DFT results

Task: estimate the r2SCAN on r2SCAN+rVV10 geometries result for a surface Hf atom (bonded to 3 O and 2 F, and to F of the adsorbate; 3.4 Å below the adsorbate-free surface's top heavy atom) beside reacted NF3 (split into NO (with O from the slab, with no bond to the surface) and 3 × F (on Hf)) on non-crystalline HfO2 carrying 6.7 fluorine atoms per nm² of surface (surface concentration Γ = 0.84 nm⁻²) (remark: one small patch, and a learned potential made the glass; the surface is metastable, as it has a lower form; other products may be lower).
Answer: net Bader charge of the hafnium atom in the ground state 2.67 e and net Bader charge of the core-ionized hafnium atom, core-hole charge included 2.83 e